The (10-10) face of SnSi5C6 (P31m) (film 9.5 angstroms in thickness) was studied in LDA, where its conduction band minimum below the vacuum level equals 4.16 eV.